Task: estimate the r2SCAN result for the (011) surface of CaTi2SnO6 (Amm2) (remark: may be polar).
Answer: surface formation energy 1.08 J/m^2